Computed values

[PBEsol] V2Fe (space group P-3m1): bulk modulus = 243 GPa
[HISS] MgLuCu2 (space group No. 225): bulk modulus = 71 GPa
[PBEsol] Y5GaN6 (space group No. 10): bulk modulus = 167 GPa
[PBEsol] TaRuZnNi (space group No. 47): bulk modulus = 225 GPa
[vdW-DF3-opt2] Ca2MgTe3 (space group P-3m1): bulk modulus = 43 GPa
[PET-OMat-S (machine-learned potential)] BeZn2SeTeS (space group Cm): bulk modulus = 58 GPa
[PBEsol] Sc4PS3 (space group No. 221): bulk modulus = 110 GPa
[LDA] RbCsO (space group F-43m): bulk modulus = 33 GPa
[PBEsol] Ta2VNi (space group No. 123): bulk modulus = 216 GPa
[SevenNet-0 (machine-learned potential)] Mg2Nb2S7 (space group No. 12): bulk modulus = 41 GPa
[PET-MAD-S 1.6 (machine-learned potential)] Hg5SSe4 (space group No. 119): bulk modulus = 47 GPa
[PET-MAD-S 1.6 (machine-learned potential)] NaRa2O6Cl (space group No. 225): bulk modulus = 85 GPa